Formula, Symmetry, System, Theory, Result
O3-ScNaO2, -, temperature: 300, Boltzmann equation in r2SCAN, r2SCAN direction-averaged lattice thermal conductivity κL at room temperature 12.6 W/(m·K); minimum over directions of the lattice thermal conductivity κl at room temperature from r2SCAN Boltzmann transport 6.93 W/(m·K); anisotropy factor κ_lat(max)/κ_lat(min) at room temperature from the BTE with the r2SCAN meta-GGA 2.22; r2SCAN BTE mode-averaged phonon linewidth normalized by frequency at room temperature 1.7 %; coherence fraction κC/(κP + κC) at room temperature from r2SCAN BTE calculations 2 %
ZnBa2Br3Cl3, P3, -, r2SCAN+rVV10, ρ_calc 4.67 g/cm3; formation energy ΔEcp relative to the most competing phases 83 meV atom⁻¹; cohesive energy of the solid 3.82 eV per atom
GaHgBSe4, Pc, -, r2SCAN+rVV10, εs 12.4
CdCuCsTe2, I-4m2, -, DFT (r2SCAN), magnetization M 0.00 μB per atom